Calculated properties

## Ca$_3$CoO [Pm-3m], spins parallel
HSE results
max. atomic spin moment m$_s$: 1.925 μB